Simulation summary

formula, symmetry, system, theory, remark, Si-29 contact hyperfine constant [MHz], ²⁹Si anisotropic hyperfine parameter b (with A∥ = a + 2b) [MHz]
4H-SiC, P63mc, "S on C's site next to S on C's site, 4H polytype, charge +1, spin 1/2, on the hexagonal site of C and the quasi-cubic site of C, about Cs symmetry, nucleus: Si with 3 C at 1.84 to 1.86 Å and 1 S at 2.29 Å, with the most spin", PBEsol on HSE06 geometries, the isotropic part lacks core polarization, -63.2, -24.3
diamond cubic Si, Fd3̄m, "nearest-neighbor Liᵢ–Zn_Si pair, charge 0, spin 1/2, about C1 symmetry, nucleus: Si with 3 Si at 2.33 to 2.37 Å, 1 Zn at 2.45 Å and 1 Li at 2.65 Å, 3.85 Å from the atom with the most spin", r2SCAN on HSE06 geometries, probably depends on the cell's size; the isotropic part lacks core polarization, -35.7, -11.4